Calculated properties

| Crystal | Symmetry | Theory | Formation energy per atom [eV per atom] |
|---|---|---|---|
| Mn3Pa2O8 | C2/m | r2SCAN+U | -2.98 |
| InPd2La5 | I4/mcm, tetragonal | r²SCAN | -0.60 |
| IrFeNb14 | P4/mmm, tetragonal | r²SCAN | -0.10 |
| Ir2La3Si4 | C2/m, monoclinic | r²SCAN | -0.96 |